Calculated properties

| Crystal | Symmetry | Functional | Mean Ba-site bond distance (CN = 6) [Å] |
|---|---|---|---|
| Ba2Ge2S3Se3 | C2/m | rev-vdW-DF2 | 3.202 |
| Ba1 Br6 Rb2 Sr1 | P2₁/c, #14 | DFT (PBE) | 3.218 |